We ran G0W0@r²SCAN on ScSCl in Pmmn and found that its G0W0 onset of fast impact ionisation for electrons is 6.34 eV, its one-shot GW band gap adopted for the impact-ionization rate calculation is 3.77 eV, its hole energy at the onset of rapid impact ionization from G₀W₀ is 11.5 eV and its one-shot GW lifetime of electrons 15 eV above the bottom of the conduction band is 0.57 fs.
When the (210) surface of NbMo3 intermetallic in No. 225 is calculated with r²SCAN+rVV10, the surface energy γ is 3.60 J/m².
When Mg6Se5S in No. 12 is calculated with r2SCAN, the a-axis lattice thermal conductivity at 300 K (r2SCAN, phonon BTE) is 5.30 W/mK, the phonon thermal conductivity along b at 300 K from r²SCAN Boltzmann transport calculations is 4.15 W/mK, the phonon thermal conductivity along the c axis at 300 K from r2SCAN Boltzmann transport calculations is 5.11 W/mK, the Λ_50 at 300 K (phonon BTE, r2SCAN) is 42.2 nm, the direction-averaged phonon thermal conductivity of the isotopically pure crystal at 300 K from the Boltzmann transport equation with r2SCAN is 4.86 W/mK and the 4ph scattering rate Γ_4ph normalised by the total rate for heat-carrying modes at 300 K (BTE with r2SCAN force constants) is 10.8 %.
When lutetium aluminum oxide (Lu3AlO6) in No. 148 is calculated with HSE06, the calculated direct gap E_g^dir is 6.26 eV, the theoretical density is 8.65 g/cm³ and the decomposition energy (negative if stable) is 34 meV atom⁻¹.
When cubic zirconium(IV) oxide in No. 225 is calculated with r²SCAN+rVV10, the maximum M_2 (longitudinal acoustic mode) is 0.96 10⁻¹⁵ s³/kg, the maximum n⁷p²/(ρv) for Brillouin scattering is 103.3 10⁻⁹ m² s/kg, the pressure coefficient of the mean refractive index is -0.84 10⁻³ per GPa and the maximum stress-optic coefficient is 4.69 per TPa.
We ran G0W0 with the Bethe-Salpeter equation (from r²SCAN) on calcium titanium tin oxide (CaTi2SnO6) in No. 38 and found that its calculated E_g^opt (G0W0+BSE) is 3.22 eV, its G0W0-BSE energy of the first direct exciton is 3.22 eV and its calculated exciton binding energy E_b accounted for in the optical band gap is 0.35 eV.
When lithium gadolinium ruthenium oxide (LiGd2RuO6) in No. 14 is calculated with time-dependent r²SCAN, the main peak position of the TDDFT energy-loss function is 34.9 eV.
When Lu3Ni6Al2 intermetallic in No. 229 (pair: Al Ni) is calculated with PET-OMATPES, in a cluster expansion on structures that the potential relaxed and DFT didn't, the disordering temperature T_dis (MLIP-CE) is 2700 K, the cluster-expansion antisite content at 1000 K based on a machine-learning force field is 0.2 % and the chemical ordering energy from a cluster expansion fitted to a machine-learning potential is 98 meV atom⁻¹.
We ran r²SCAN+U on calcium titanium fluoride (CaTiF5) in No. 15 and found that its bulk modulus K is 78 GPa.
We ran AMSET without the carriers' screening of phonons (r²SCAN's bands fitted to HSE06's, with spin-orbit coupling) on Mg2AsN3 in No. 36 and found that its AMSET hole drift mobility at T = 900 K is 2 cm² V⁻¹ s⁻¹, its maximum p-type power factor at 900 K from AMSET is 7.4 μW/(cm K²), its Seebeck coefficient calculated with AMSET at 900 K and a hole concentration of 10¹⁹ cm⁻³ is 567 μV/K, its p-type zT_max at 900 K for an assumed κ_lat is 0.54, its second-best-axis μ_p at 900 K computed with AMSET is 1 cm² V⁻¹ s⁻¹ and its inverse hole lifetime due to polar phonons in the impurity-free crystal at 900 K is 391.7 per ps.
We ran r2SCAN on antiperovskite Mn3IrN in Pm-3m and found that its enthalpy of formation is -0.51 eV per atom.
We ran PBEsol on holmium tantalum carbide (HoTaC2) in No. 166 and found that its volume is 12.7 Å³/atom.